DFT results

gas-phase dissociation WF5(NEt2) → WF5 + NEt2; r2SCAN-D4//ωB97X-D3(BJ) (remark: not checked against measurements); bond dissociation energy at 0 K 3.27 eV